First-principles data

1. ordered W0.75Mo0.25 in P2/m, +1.5% strain along [100], no Poisson relaxation: DFT-LDA D(E) averaged from about 0.2 eV below to about 0.2 eV above EF 0.498 states/eV per atom, uniaxial stress σ (positive in tension) 7.301 GPa
2. selenium in Pm-3m, under biaxial strain of +3.6% in the (001) plane: PBE+SOC D(E) averaged from about 0.2 eV below to about 0.2 eV above EF 0.602 states/eV per atom, mean in-plane stress σ∥ (positive = tensile) 3.367 GPa
3. MnTiO2Br2 in Pmm2: rev-vdW-DF2 unit-cell edge length a 3.443 Å, lattice constant b 3.786 Å, c-axis lattice parameter 8.586 Å, D_calc 4.372 g/cm3, mean nearest-neighbour (NN) spacing 2.175 Å, shortest Br–neighbor distance in the first coordination shell 2.506 Å
4. CdSnO3 in C2/m: DFT (PBEsol) conduction-band effective mass 0.18 m_e
5. Sn3Ge2C in Imm2: revTPSS D(E) averaged from about 0.2 eV below to about 0.2 eV above EF 0.112 states/eV per atom
6. W4Mo2Ir3Ag3 in Pm, -1% biaxial strain in the (001) plane: PET-OMAD-S (machine-learned potential) E_strain 4.609 meV per atom, mean in-plane stress σ∥ (positive = tensile) -4.711 GPa
7. ordered Ta0.5Nb0.5O2 in Cmmm: DFT-LDA enthalpy of formation -2.92 eV atom⁻¹
8. In5P2As3 in Imm2, +2% biaxial strain in the (010) plane: PET-MAD-S 1.6 (machine-learned potential) atomic volume 28.0 Å3/atom
9. Sn3Ge5 in P3m1, at 0.5 GPa: DFT (PBE) unit-cell edge length a 4.273 Å, c-axis lattice parameter 14.24 Å, D_calc 5.306 g/cm3, mean nearest-neighbour (NN) spacing 2.589 Å, shortest Ge–neighbor distance in the first coordination shell 2.493 Å, longest Ge bond length in the first coordination shell 2.688 Å
10. Ge2Sc2STe4 in R3m: rev-vdW-DF2 enthalpy of formation -0.72 eV atom⁻¹
11. rutile-type silica: DFT (PBEsol) (remark: doubtful) energy per atom referenced to the P43212 structure 43.17 meV per atom
12. HgBe3S2Se2 in Pmm2, under biaxial strain of -2% in the (010) plane: r²SCAN+SOC (remark: doubtful) hole effective mass mh* harmonically averaged over directions 0.490 m_e
13. Ti2Sn2S7Se, two-dimensional (2D) nanosheet, uniaxially strained by +3.2% along a shortest lattice vector: MS2 D(E) averaged from about 0.2 eV below to about 0.2 eV above EF 0.132 states/eV per atom
14. ordered Ga0.75Al0.25N in P3m1, under biaxial strain of +3% in the (0001) plane: GW (G0W0@PBE) calculated bandgap 3.14 eV [observed: Ga0.75Al0.25N (alloy): optical gap = 4.2 eV (film, nanostructure, 10 K, approximate absorption edge, waveguide layer in GaN quantum dot heterostructure, photoluminescence excitation)]
15. Hf2ZrS2Se4, two-dimensional (2D) nanosheet, +1% in-plane biaxial strain: DFT (PBE) ionization energy 5.81 eV
16. GeSc2S2Te2 in I-4m2: DFT (PBE) conduction-band effective mass 0.48 m_e
17. orthorhombic GeS in Pnma, +3.6% biaxial strain in the (100) plane, other dimensions held: HSE06@PBE calculated bandgap 2.01 eV [observed: unstrained GeS (Pnma): band gap = 1.65 eV]
18. Hf3Cu4Ge2 in P-62m, +3.6% uniaxial deformation along [11-20]: r2SCAN meta-GGA average strain perpendicular to the loading direction -1.053 %
19. TaZrCu in I4mm: MACE-MPA-0 (machine-learned potential) atomic volume 17.6 Å3/atom
20. cubic perovskite CaVO3, P = 9 GPa: DFT-LDA (remark: doubtful) maximum local spin moment 0.000 Bohr magnetons
21. KCuVN2 in P-4m2, +2% strain along [110], no Poisson relaxation: SevenNet-0 (machine-learned potential) E_strain 2.556 meV per atom, uniaxial stress σ (positive in tension) 2.644 GPa
22. Sc3Ni13B2 in P6/mmm: DFT (PBE) magnetic moment 0.08 Bohr magnetons per atom
23. Ru3Rh in Pm-3m: DFT (PBE) D(E) averaged from about 0.2 eV below to about 0.2 eV above EF 1.013 states/eV per atom, avg. Fermi velocity vF 6.014 10⁵ m/s
24. InBAlN3 in P21, -3.6% uniaxial deformation along [010]: MACE-MPA-0 (machine-learned potential) atomic volume 10.0 Å3/atom
25. FeSnN2 in P3m1: rev-vdW-DF2 D_calc 6.399 g/cm3, mean nearest-neighbour (NN) spacing 1.918 Å, unit-cell edge length a 3.126 Å, c-axis lattice parameter 6.211 Å, Fe-site bond length averaged over the 4 nearest neighbours 1.853 Å
26. Mg6SeTe5 in Cmmm, under biaxial strain of +2.4% in the (001) plane: r2SCAN meta-GGA (remark: without LO-TO splitting) top zone-centre optical mode 209 1/cm
27. spinel tin nitride, P = 3 GPa: DFT (PBE) atomic volume 13.4 Å3/atom
28. AlBiFe2O6 in R3: CHGNet 0.3.0 (machine-learned potential) B0 134 GPa
29. Na2CuGe2O6 in P21/c: DFT (PBE) atomic volume 14.9 Å3/atom
30. Re3Mn3In2C2 in P-4m2, under biaxial strain of -3% in the (001) plane: DFT (PBEsol) (remark: not the ground state) magnetic moment 0.61 Bohr magnetons per atom
31. Ba3CrAsSb2 in Cmce: DFT (PBE) atomic volume 37.0 Å3/atom
32. ordered Ge1.5Sn1.5N4 in Pm: HSE06@PBE calculated bandgap 2.05 eV